Computed values

With DFT-PBEsol, we obtain for CaZrTeO$_6$ (P312, no. 149) (remark: without LO-TO splitting) a top optical phonon of 662 cm⁻¹.
Calculations on Cd$_4$Hg$_2$Se$_2$TeS$_3$ (C2, no. 5) (under 6 GPa pressure) with DFT-PBEsol (remark: without LO-TO splitting) yield a top optical phonon of 317 cm⁻¹.